1. Sc3As2Te (P6_3/mmc), P at the Te position (P_Te), 1 in every 8 substituted: r²SCAN substitution energy 0.01 eV
2. Nb2Tl5S4Br9 (C2/m), Pb at the Tl position (Pb_Tl) (6-fold site), 1 in every 10 substituted: rev-vdW-DF2 (remark: doubtful: it includes the strain energy of another functional's geometry) substitution energy 1.03 eV
3. ZrNbAlC (P63mc), In substituting for Al, 1 in 8: MS1 (remark: doubtful: it includes the strain energy of another functional's geometry) substitution energy 0.09 eV
4. MnSe (manganese selenide) (I-4m2), Cu at the Mn position (Cu_Mn), 1 in every 16 substituted: PET-OMat-S (machine-learned potential) (remark: doubtful) substitution energy 0.10 eV
5. ScZr2P (scandium zirconium phosphide) (Cmcm), Se at the P position (Se_P), 1 in every 6 substituted: PET-MAD-S 1.6 (machine-learned potential) substitution energy 0.27 eV
6. W3MoSe4Te4 (P-6m2), Nb at the Mo position (Nb_Mo), 1 in every 4 substituted: HSE06 (remark: doubtful: it includes the strain energy of another functional's geometry) substitution energy -0.90 eV
7. Zr5Ge3 (zirconium germanide) (Fmmm), Si at the Ge position (Si_Ge) (9-fold site), 1 in every 12 substituted: GAM (remark: doubtful: it includes the strain energy of another functional's geometry) substitution energy -0.77 eV
8. Cd5ZnS5Te (P3m1), Ga at the Cd position (Ga_Cd) (site 1 of 5), 1 in every 20 substituted: PET-OMat-S (machine-learned potential) substitution energy 0.56 eV
9. Y2IrRh3Ge4 (yttrium iridium rhodium germanide) (C222), Si at the Ge position (Si_Ge) (next to 1 Ge and 4 Rh), 1 in every 12 substituted: HSE06 substitution energy -0.60 eV
10. intermetallic Nb6Mo5Al (C2/m), Zr at the Nb position (Zr_Nb) (next to 2 Al, 6 Mo and 6 Nb), 1 in every 12 substituted: HSE06 substitution energy 0.42 eV
11. HfWTi2O8 (P-4m2), Mo substituting for W, 1 in 4: HSE06 (remark: doubtful) substitution energy -0.81 eV
12. Mn5Si3-type Y5Si3, Hf at the Y position (Hf_Y) (8-fold site), 1 in every 20 substituted: GGA-PBEsol substitution energy 0.33 eV
13. Ga5AlN5As (Cm), P at the N position (P_N) (site 3 of 5), 1 in every 15 substituted: LDA (remark: doubtful: it includes the strain energy of another functional's geometry) substitution energy 2.40 eV
14. Ca2TeF2 (I4/mmm), La at the Ca position (La_Ca), 1 in every 10 substituted: MACE-MPA-0 (machine-learned potential) substitution energy 0.60 eV
15. MgZn3Se3Te (P3m1), Sb at the Te position (Sb_Te), 1 in every 4 substituted: GAM (remark: doubtful: it includes the strain energy of another functional's geometry) substitution energy 1.40 eV
16. SrCo2C2 (strontium cobalt carbide) (I4/mmm), Mn at the Co position (Mn_Co), 1 in every 10 substituted: GGA-PBEsol substitution energy -0.36 eV
17. Ti2CrIr2CoGa2 (P-4m2), Cu at the Cr position (Cu_Cr), 1 in every 4 substituted: MACE-MPA-0 (machine-learned potential) substitution energy -0.27 eV
18. MgScSe2 (magnesium scandium selenide) (R3m), P at the Se position (P_Se) (site 1 of 2), 1 in every 14 substituted: r²SCAN substitution energy 0.61 eV
19. Gd2Sn2O7 (Fd-3m), C substituting for O (next to 4 Gd), 1 in 28: GGA-PBEsol substitution energy 9.99 eV
20. Cd3Zn2Se2Te3 (Cm), Hg at the Cd position (Hg_Cd) (next to 4 Se), 1 in every 9 substituted: r²SCAN+D4 (remark: doubtful: it includes the strain energy of another functional's geometry) substitution energy 1.02 eV
21. ZrTe5 (zirconium telluride) (Cmcm), Bi at the Zr position (Bi_Zr), 1 in every 6 substituted: optB86b-vdW (remark: doubtful: it includes the strain energy of another functional's geometry) substitution energy 3.59 eV
22. Ti2MoC2Si (P3m1), Ga at the Si position (Ga_Si) (6-fold site), 1 in every 8 substituted: HSE06 (remark: doubtful: the cells may differ in a second way, such as a distortion that only some of them made, so their differences needn't come from the stated change) substitution energy -0.12 eV
23. Ga5As3Sb2 (Cm), Te at the Sb position (Te_Sb), 1 in every 6 substituted: HSE06 (remark: doubtful: it includes the strain energy of another functional's geometry) substitution energy 0.64 eV
24. Sc2Pd (Fd-3m), Co substituting for Pd, 1 in 8: r²SCAN substitution energy 1.56 eV
25. Sc4InSe6 (scandium indium selenide) (P2_1/m), Pb at the In position (Pb_In), 1 in every 4 substituted: r²SCAN+rVV10 (remark: doubtful: it includes the strain energy of another functional's geometry) substitution energy -0.16 eV
26. MgBi2O6 (P42/mnm), Au substituting for Mg, 1 in 4: GGA-PBEsol (remark: doubtful) substitution energy 6.30 eV
27. CaAl2SiO6 (Cc), Cd at the Al position (Cd_Al) (4-fold site), 1 in every 8 substituted: r²SCAN substitution energy 8.50 eV
28. tetragonal LaVO4 (I4_1/amd), Se at the vanadium position (Se_V), 1 in every 8 substituted: HSE06 (remark: doubtful: it includes the strain energy of another functional's geometry) substitution energy 8.84 eV
29. tetragonal VIr, Zn at the vanadium position (Zn_V), 1 in every 16 substituted: HSE06 substitution energy 0.60 eV
30. Pt2B (platinum boride) (P6_3/mmc), Pb at the Pt position (Pb_Pt), 1 in every 16 substituted: GGA-PBEsol substitution energy 1.41 eV
31. intermetallic NiPt (C2/m), Co at the Ni position (Co_Ni) (next to 4 Ni and 8 Pt), 1 in every 16 substituted: r²SCAN substitution energy -0.10 eV
32. In3Al3P5Sb (Pm), Sn at the Al position (Sn_Al) (site 3 of 3), 1 in every 6 substituted: vdW-DF3-opt2 (remark: doubtful: it includes the strain energy of another functional's geometry) substitution energy 1.78 eV